Simulation summary

With r2SCAN+rVV10, we obtain for Cs2CePa2Se6 (space group C2/m) a formation energy of -1.74 eV per atom.
Calculations on NbCoRhIn (space group F-43m) with r2SCAN yield a formation energy of -0.34 eV per atom.
With r2SCAN, we obtain for La12MgIn3 (space group P4/mmm) a formation energy of -0.30 eV per atom.
Calculations on SrMnIrP2 (space group I-4m2) with r2SCAN yield a formation energy of -0.92 eV per atom.
With r2SCAN, we obtain for Zr9Pd11 (space group I4/m) a formation energy of -0.66 eV per atom.
With r2SCAN, we obtain for Mg3NiRh2 (space group Cmmm) a formation energy of -0.37 eV per atom.
Calculations on Rb2Al2O(PO4)2 (space group P-1) with r2SCAN yield a formation energy of -2.78 eV per atom.
Calculations on Fr2KNbTe4 (space group I-42m) with r2SCAN+rVV10 yield a formation energy of -0.94 eV per atom.